First-principles data

| Compound | Space group | Case | Method | Result |
|---|---|---|---|---|
| Ba2LaNb5O15 | P4/mbm, no. 127 | - | r2SCAN | net magnetic moment μ 0.00 μB/atom |
| Li2Mn2GeO5 | Pnma, no. 62 | - | HSE06 | theoretical band gap 2.49 eV |
| Hf2V2C3 | C2/m, no. 12 | - | r2SCAN | bulk modulus K 215 GPa |
| ScTaB4 | Immm, no. 71 | (112) slab | r2SCAN | electron work function 4.22 eV |
| Mg2VO3 | P21/m | - | r²SCAN+U | maximum local magnetic moment 2.19 Bohr magnetons; net magnetization 0.00 T; magnetic energy difference ΔE = E_other − EFM (lowest-energy other order) -197 meV per magnetic atom |
| Cd3MnFe4Ga4S16 | P1, no. 1 | - | HSE06 | theoretical lowest direct bandgap 2.45 eV; density 3.63 g/cm³; E_hull (compound itself excluded from the hull) 33 meV per atom |
| ZnHfRuO6 | P321, no. 150 | - | r²SCAN+rVV10 | formation energy per atom -2.00 eV atom⁻¹ |
| MnRu3Si4 | R3, no. 146 | - | r2SCAN | net magnetic moment μ 0.46 μB/atom |